DFT results

Within LDA, Zr5TiN6 (zirconium titanium nitride) (space group No. 12) is found to have a formation energy from the elements of -2.23 eV atom⁻¹.
Within GGA-PBEsol, intermetallic CuAl5 (space group No. 167) is found to have a formation energy from the elements of 0.02 eV atom⁻¹.
ZrGeSiO6 (space group P2) was studied in LDA (remark: doubtful: it includes the strain energy of another functional's geometry), where its formation energy from the elements equals -2.77 eV atom⁻¹.
intermetallic MnFePt2 (space group No. 119) was studied in RPBE (remark: not the ground state; doubtful: it includes the strain energy of another functional's geometry), where its formation energy from the elements equals -0.24 eV atom⁻¹.